DFT results

compound; symmetry; system; theory; average DOS within approximately ±0.2 eV of the Fermi level [states/eV per atom]
Mo3Nb2Ti (100) surface; Cmm2; 9.5 Å film; HSE06; 0.764